First-principles data

Crystal; System; Method; Remark; Result
hydroxylated wurtzite ZnO(0001), with 5.6 bridging OH per nm²; "C atom (in C2F3O2; bonded to 2 O and C) of the adsorbed product of the step OH* + CF3COOH → O2CCF3* + H2O, coverage 0.92 per nm²"; HSE06 ΔSCF on r2SCAN+rVV10 geometries; "its lab check passed, but had no case like this; the slab has an unscreened polarization field; the slab's own field lowers the top's lines by roughly 0.2 eV against the substrate's; the product may have lower forms; less sure, as electrons probably drifted into a level that the hole pulls down"; C 1s BE (vs. E_vac of the adsorbate-free surface, one-point calibration to experiment) 292.61 eV
clean Mo(110); "reaction EtOH → OEt* + H* (by O-H scission; EtOH = ethanol), 1.12 nm² cell"; r2SCAN+rVV10; -; "Bader charge on the reacting O atom in the transition state -1.16 e; Bader charge on the reacting H atom in the transition state 0.21 e"
amorphous SiO2 surface with an OH density of 4.1 nm⁻²; "reaction O-[C5H15N2Si]* + MoO2Cl2 → O-MoOCl2(O[C5H15N2Si])* at a full inhibitor layer of tris(dimethylamino)(methyl)silane (bound by SiMe(NMe2)3 + H* → SiC5H15N2* + C2H7N; 1.4 per nm²), less one molecule per cell,, 1.45 nm² cell, gas at 10 Pa"; transition-state theory on HSE06-D3(BJ)//r2SCAN+rVV10; "not checked against measurements; one patch of a glass that a learned potential made; the product can fall back, so it assumes a further step that takes 1 s; the slab has a lower form; with estimated vibrations"; "log₁₀ of the net reaction rate per surface site (s⁻¹) at 250 °C, side reactions ignored -15.5; log₁₀ of the net reaction rate per surface site (s⁻¹) at 400 °C, side reactions ignored -13.1; log₁₀ of the net reaction rate per surface site (s⁻¹) at 550 °C, side reactions ignored -13.3"
NH2/NH-terminated amorphous Si3N4 (4.3 NH2/nm², 4.3 NH/nm²); "reaction Mo(CO)6 → MoC6O6(NH2)* (in which the surface's Si-N bond parts, with what it took from the surface in brackets) at a full inhibitor layer of HCOOH (bound by HCOOH + NH2* → CHO2* + NH3; 4.3 per nm²), less one molecule per cell,, 1.16 nm² cell"; optB88-vdW//r2SCAN+rVV10; "not checked against measurements; an unconfirmed saddle; its edge-sharing tetrahedra may be unusually reactive; one patch of a glass that a learned potential made; the slab has a lower form"; "saddle-point energy relative to the isolated reactants 0.61 eV; activation energy from the adsorbed state 1.38 eV; change in transition-state energy due to the inhibitor (inhibited − uninhibited, most favorable site on each) -0.29 eV"
diamond cubic elemental silicon; Fe_i-Ga_Si, charge 0, spin 3/2, about C3v symmetry, nucleus: Si with 4 Si at 2.35 to 2.36 Å, 4.58 Å from the atom with the most spin, mean of 3 alike; PBEsol on HSE06 geometries; the isotropic part lacks core polarization; "²⁹Si a_iso -1.73 MHz; anisotropic part b of the silicon-29 hyperfine interaction (where A∥ = a + 2b) -0.48 MHz"
Y-substituted wurtzite Al0.75Sc0.25N (16.7% cation-site substitution); (0001) film at +3% biaxial strain, one quasi-random Al28Sc12Y8N48 cell, single domain; r2SCAN+rVV10; this method missed its lab check; effective thin-film piezoelectric coefficient d33,f (substrate-clamped, along the surface normal) 22.26 pm/V
amorphous oxide of In and Zn in the atomic ratio 1:5; "Zn atom (bonded to 3 O; to 4 O without the defect; 2.76 Å from the defect) at an O vacancy holding one H (charge -1; as H on metal; the missing O was bonded to 4 Zn; nearest metals Zn at 1.8 Å, Zn at 1.9 Å, Zn at 2.2 Å, Zn at 2.8 Å and Zn at 3.4 Å)"; r2SCAN; "such values missed their lab check; a learned potential made the glass; it may ionize in a larger cell; metals trap two of the electrons, and in HSE06 such forms are almost never as stable as charge +1"; "⁶⁷Zn C_Q 49.9 MHz; electric field gradient asymmetry parameter 0.15"
the gas-phase dissociative ionization e⁻ + YCl3(NCMe) → YCl3 + MeCN⁺ + 2 e⁻; NCMe: acetonitrile; PBE0-D3(BJ)//ωB97X-D3(BJ); not checked against measurements; thermochemical onset at 0 K 13.12 eV
aqueous cleavage of the Si-H bond of SiH-H on an edge of a ten-atom cage cut from silicon and capped with H, as on a (100) face (a cluster model of silicon) by F⁻; 3 further explicit waters, etchant at 1 mol/L, associative path; LC-ωPBE-D3(BJ)/SMD//B3LYP-D4; this method missed its lab check; "ΔG of the reactant complex vs. separated reactants (25 °C) 31.7 kJ/mol; free energy of the Si–F bond-forming transition state TS1 relative to the isolated reactants at 25 °C 67.9 kJ/mol; ΔG_IM relative to the sum of the isolated reactants (adduct intermediate, T = 25 °C) 59.3 kJ/mol; ΔG_TS2 (Si-H breaking + H transfer, T = 25 °C, relative to the free reactants) 121.7 kJ/mol; G(product complex) − G(separated reactants) at 25 °C 5.2 kJ/mol"
polycrystalline hcp Ru interconnect line with a 1 nm nonconducting liner; trench twice as deep as wide, 295 K, diffuse walls, no grain boundaries; LAK + a Boltzmann-Landauer line model; "not checked against measurements; some of the line model's inputs missed their lab checks; the functionals differ widely on the bulk resistivity"; resistance per unit length for a 12 nm wide trench 517 Ω/μm
gaseous MnH(CO)4; name: tetracarbonylhydridomanganese; binary-encounter-Bethe (BEB) theory on Hartree-Fock orbitals with an ωB97M-V threshold; "not checked against measurements; Hartree-Fock's electronic state may differ from DFT's"; "Maxwellian electron-impact ionization rate coefficient at T_e = 2 eV 4.3e-16 m³/s; Maxwellian electron-impact ionization rate coefficient at T_e = 3 eV 2.7e-15 m³/s; Maxwellian electron-impact ionization rate coefficient at T_e = 5 eV 1.5e-14 m³/s; Maxwellian electron-impact ionization rate coefficient at T_e = 10 eV 8e-14 m³/s"
Gd-substituted wurtzite GaN (33.3% cation-site substitution); (0001) film at +2% biaxial strain, one quasi-random Ga32Gd16N48 cell; r2SCAN+rVV10; not checked against measurements; "lattice parameter a 3.472 Å; lattice constant c 5.246 Å"
reaction NO* → N* + O* on Ni/Si-terminated NiSi(010) (axes b < a < c); -; harmonic transition-state theory on r2SCAN+rVV10//rev-vdW-DF2; the same calculation in rev-vdW-DF2 missed its lab check on barriers; "base-10 logarithm of the forward reaction rate constant in s⁻¹ at 200 °C 11.1; base-10 logarithm of the forward reaction rate constant in s⁻¹ at 300 °C 11.5; base-10 logarithm of the forward reaction rate constant in s⁻¹ at 400 °C 11.8; log₁₀(k_−1/s⁻¹), reverse step, per site with θ = 1 for each reacting adsorbate, T = 300 °C -16.9"
clean RuAl(110) surface; "C atom (in C5MoO5; bonded to O and Mo, and to 2 Ru and Al of the surface) of reacted Mo(CO)6 (split into C5MoO5 (on Al and Ru) and CO (on Al and Ru)), coverage 1.00 per nm²"; r2SCAN+rVV10; other products may be lower; "bond distance R(C–O) 1.24 Å; bond distance R(C–Mo) 2.09 Å; minimum C–Ru bond distance to the substrate 2.16 Å; longest adsorbate–surface C–Ru bond 2.28 Å; length of the C-Al bond to the substrate 2.22 Å; perpendicular height above the outermost heavy atom of the adsorbate-free substrate 1.6 Å"
an isolated pair of neutral Xe and Os atoms; lowest electronic state found, spin-unrestricted; scalar-relativistic r2SCAN; -; "spin-squared expectation value ⟨S²⟩ at 0.9 Å 0.00; spin-squared expectation value ⟨S²⟩ at 1 Å 0.00; spin-squared expectation value ⟨S²⟩ at 1.1 Å 0.00; spin-squared expectation value ⟨S²⟩ at 1.2 Å 2.01; spin-squared expectation value ⟨S²⟩ at 1.3 Å 2.01; spin-squared expectation value ⟨S²⟩ at 1.4 Å 2.01"
amorphous phase of In-Ga-Zn-O with 1:1:2 cation stoichiometry; "O atom (bonded to 4 In; 2.86 Å from the defect) at an O vacancy holding two H (charge 0; as two H on metals; the missing O was bonded to 2 In and 2 Zn; nearest metals Zn at 1.8 Å, In at 2.2 Å, In at 2.4 Å, Zn at 3.0 Å and Ga at 3.4 Å)"; r2SCAN; "not checked against measurements; a learned potential made the glass; with the core hole its sign may differ"; "initial-state O 1s core-level shift (CLS) from the mean O binding energy in the defect-free film 0.00 eV; initial-state ΔBE(O 1s) vs. the same atom without the defect -0.13 eV"
Ti-substituted Pca2₁ HfO2, 6.25% of cation sites; (111) film at 0% biaxial strain, one quasi-random Hf30Ti2O64 cell, single domain, axis 1 the long one and 3 along the polarization as counted from fluorite; PBEsol; not checked against measurements; "elastic tensor component C11 363 GPa; elastic tensor component C22 390 GPa; elastic tensor component C33 382 GPa; elastic tensor component C23 124 GPa; elastic tensor component C13 104 GPa; elastic tensor component C12 137 GPa"
gas-phase dissociative electron attachment e⁻ + Sn(OH)(dmap) → Sn(OH)⁻ + dmap; dmap: 1-dimethylamino-2-propoxo; B2GP-PLYP-D3(BJ)//ωB97X-D3(BJ); not checked against measurements; thermochemical onset at 0 K 3.59 eV
zinc blende GaN doped with 33.3% Gd on the cation sites; stress-free, one quasi-random Ga32Gd16N48 cell; r2SCAN+rVV10; not checked against measurements; ΔE vs. wurtzite (B4) 63.8 meV per formula unit
NaCl-type MgO with 2 Be substituted for Mg per 16 formula units; one quasi-random cell, (001) film clamped to the lattice of NbN, space group P1; r2SCAN+rVV10; not checked against measurements; calculated bandgap energy 4.86 eV
solid Ca(diglyme)(C2H12B2N)2 (C2H12B2N has SMILES [BH3-][N+]([BH3-])(C)C); molecular crystal, space group Pnma, 4 formula units per primitive cell; rev-vdW-DF2; -; "ρ 1.040 g/cm³; smallest of the lattice parameters a, b and c 10.132 Å; second largest of the lattice parameters a, b and c 11.136 Å; longest cell axis length 17.982 Å"
[Co(CHO2)(H2O)5]⁺(aq); "octahedral, quartet, ligand bound by 1 carboxyl O; ligand, in any protonation state: formate"; ωB97M-V/SMD//B3LYP-D4 with no outer waters; -; "partial charge on Co from IAO population analysis 1.42 e; CHO2 ligand group charge from intrinsic atomic orbital analysis -0.76 e; average intrinsic atomic orbital (IAO) charge per coordinated water molecule 0.07 e; maximum hydrogen IAO charge 0.434 e; Co atomic spin density 2.80"
amorphous oxide of In and Ga in the atomic ratio 2:1; "Ga atom (bonded to 4 O; 3.43 Å from the defect) at an O vacancy (charge +2; the missing O was bonded to 2 In and 2 Ga; nearest metals Ga at 2.2 Å, In at 2.6 Å, In at 2.7 Å, Ga at 2.7 Å and Ga at 3.4 Å)"; r2SCAN; "not checked against measurements; a learned potential made the glass; without the cell's charged background, about 0.2 eV higher per unit of positive charge; with the core hole its sign may differ"; "initial-state Ga 1s core-level shift (CLS) from the mean Ga binding energy in the defect-free film -0.05 eV; initial-state ΔBE(Ga 1s) vs. the same atom without the defect 0.12 eV"
Ir(111)-(2×2) with 0.25 ML of O in fcc sites; N atom (bonded to N) of intact adsorbed N2, coverage 0.98 per nm²; r2SCAN ΔSCF on r2SCAN+rVV10 geometries; not checked against measurements; "N 1s binding energy shift relative to N bonded to N in gas-phase N2, after adding the work function of the adsorbate-free surface -5.19 eV; initial-state contribution to the N 1s core-level shift relative to N bonded to N in gas-phase N2 (work function of the adsorbate-free surface added) 0.61 eV; N 1s final-state shift with respect to N bound to N in gas-phase N2 after addition of the adsorbate-free substrate's work function -5.80 eV"